DFT results

With r²SCAN, we obtain for In$_3$AlAs$_3$Sb in Pmm2, orthorhombic a lowest zone-center optical phonon frequency (negative if imaginary) of 42.89 cm^-1.